KHgS(001) surface in C2/m, monoclinic, 14.2-Å-thick slab by GGA-PBEsol -> specific surface energy 0.17 J/m²
RuP$_{3}$(001) surface in P$\bar{1}$, triclinic, 10.9-Å-thick slab by r²SCAN -> specific surface energy 1.88 J/m²
AgCu$_{4}$Al$_{2}$(100) surface in I4/mmm, tetragonal, 7.5-Å-thick slab by PET-OMat-S (machine-learned potential) -> specific surface energy 1.49 J/m²
Rh$_{3}$Cu(11$\bar{2}$0) surface in P$\bar{6}$m2, hexagonal, 4.0-Å-thick slab by r²SCAN -> specific surface energy 2.32 J/m²
Ta$_{2}$W$_{3}$(001) surface in P4/mmm, tetragonal, 8.0-Å-thick slab by optB88-vdW (remark: doubtful: it includes the strain energy of another functional's geometry) -> specific surface energy 4.38 J/m²
SrB2C2 in P4/mbm, (100) surface, 5.4 Å film by HSEsol+SOC (remark: doubtful: it includes the strain energy of another functional's geometry) -> specific surface energy 2.19 J/m²
half-Heusler MgPdSb(110) surface in F$\bar{4}$3m, cubic, 19.9-Å-thick slab by HSE (remark: doubtful: it includes the strain energy of another functional's geometry) -> specific surface energy 0.93 J/m²
Y$_{2}$NBi(100) surface in P4/nmm, tetragonal, 11.3-Å-thick slab by HSEsol (remark: doubtful: it includes the strain energy of another functional's geometry) -> specific surface energy 1.19 J/m²